Calculated properties

## AlH2F* → AlHF* + H* on Rh(111)
rev-vdW-DF2 results
length of the breaking Al-H bond in the transition state: 2.42 angstrom
abs(ν_imag) at the TS, rigid slab: 358 cm^-1
net atomic Bader charges summed over the adsorbate in the transition state: 0.96 e

## conversion of adsorbed AlH(CH3)2Br and adsorbed ScBr2 into adsorbed Al(CH3)2Br and adsorbed ScHBr2 on Al/Sc-terminated Al3Sc(111)
rev-vdW-DF2 results
remark: the saddle is only one stage's, and another may be higher; the barrier may be too low, as DFT didn't follow the whole path; DFT didn't follow the whole path
length of the breaking Al-H bond in the transition state: 2.02 angstrom
d_TS(H-Sc), forming bond: 2.07 angstrom
abs(ν_imag) at the TS, rigid slab: 294 cm^-1
net atomic Bader charges summed over the adsorbate in the transition state: -0.78 e
zero-point vibrational energy correction to the forward reaction barrier: -0.06 eV

## surface reaction AlH(N(CH3)3)(ads) → Al(N(CH3)3)(ads) + H(ads) on CoAl(110) with Al/Co termination
rev-vdW-DF2 results
length of the breaking Al-H bond in the transition state: 2.26 angstrom
abs(ν_imag) at the TS, rigid slab: 407 cm^-1
net atomic Bader charges summed over the adsorbate in the transition state: 0.95 e
zero-point vibrational energy correction to the forward reaction barrier: -0.05 eV

## the reaction AlHF2* → AlF2* + H* on W(110)
rev-vdW-DF2 results
length of the breaking Al-H bond in the transition state: 2.48 angstrom
abs(ν_imag) at the TS, rigid slab: 296 cm^-1
net atomic Bader charges summed over the adsorbate in the transition state: -0.44 e
zero-point vibrational energy correction to the forward reaction barrier: -0.05 eV

## reaction AlH2(iPr-amd)* → AlH(iPr-amd)* + H* on Al-terminated θ-CuAl2(001), iPr-amd: N,N'-diisopropylacetamidinate
rev-vdW-DF2 results
length of the breaking Al-H bond in the transition state: 2.88 angstrom
abs(ν_imag) at the TS, rigid slab: 25 cm^-1
net atomic Bader charges summed over the adsorbate in the transition state: -0.99 e
zero-point vibrational energy correction to the forward reaction barrier: 0.00 eV

## reaction AlH2(Me-amd)* → AlH(Me-amd)* + H* on Ru(0001), Me-amd: N,N'-dimethylacetamidinate
rev-vdW-DF2 results
length of the breaking Al-H bond in the transition state: 2.35 angstrom
abs(ν_imag) at the TS, rigid slab: 408 cm^-1
net atomic Bader charges summed over the adsorbate in the transition state: 0.70 e
zero-point vibrational energy correction to the forward reaction barrier: -0.05 eV

## AlH2(CH3)* → AlH(CH3)* + H* on the Al-terminated Al3Ta(110) surface
rev-vdW-DF2 results
length of the breaking Al-H bond in the transition state: 3.02 angstrom
abs(ν_imag) at the TS, rigid slab: 427 cm^-1
net atomic Bader charges summed over the adsorbate in the transition state: -1.09 e
zero-point vibrational energy correction to the forward reaction barrier: -0.08 eV

## AlH(CH3)2(ads) → Al(CH3)2(ads) + H(ads) on IrAl(110) with mixed Al/Ir termination
rev-vdW-DF2 results
remark: it probably has a faster way to split
length of the breaking Al-H bond in the transition state: 3.62 angstrom
abs(ν_imag) at the TS, rigid slab: 520 cm^-1
net atomic Bader charges summed over the adsorbate in the transition state: 0.45 e
zero-point vibrational energy correction to the forward reaction barrier: -0.07 eV

## reaction AlH3(N(CH3)3)* → AlH2(N(CH3)3)* + H* on Mo(110) precovered with 5.3 Br per nm², lateral cell area: 1.12 nm²
rev-vdW-DF2 results
remark: the layer rearranges into a higher form than its reference, and a lower one may exist
length of the breaking Al-H bond in the transition state: 2.32 angstrom
abs(ν_imag) at the TS, rigid slab: 369 cm^-1
net atomic Bader charges summed over the adsorbate in the transition state: 0.04 e
zero-point vibrational energy correction to the forward reaction barrier: -0.05 eV

## AlH(CH3)2F* + TiF3* ⟶ Al(CH3)2F* + TiHF3* step at the Al-terminated γ-TiAl (110) slab
rev-vdW-DF2 results
length of the breaking Al-H bond in the transition state: 1.92 angstrom
d_TS(H-Ti), forming bond: 2.31 angstrom
abs(ν_imag) at the TS, rigid slab: 330 cm^-1
net atomic Bader charges summed over the adsorbate in the transition state: -2.59 e
zero-point vibrational energy correction to the forward reaction barrier: -0.02 eV

## the reaction AlH(CH3)Cl* → Al(CH3)Cl* + H* on Al-terminated Al3Ti(110)
rev-vdW-DF2 results
length of the breaking Al-H bond in the transition state: 3.11 angstrom
abs(ν_imag) at the TS, rigid slab: 438 cm^-1
net atomic Bader charges summed over the adsorbate in the transition state: -1.25 e
zero-point vibrational energy correction to the forward reaction barrier: -0.06 eV

## the reaction AlH2(N(CH3)3)* → AlH(N(CH3)3)* + H* on Al-terminated RuAl(100)
rev-vdW-DF2 results
length of the breaking Al-H bond in the transition state: 3.62 angstrom
abs(ν_imag) at the TS, rigid slab: 184 cm^-1
net atomic Bader charges summed over the adsorbate in the transition state: -0.90 e
zero-point vibrational energy correction to the forward reaction barrier: -0.09 eV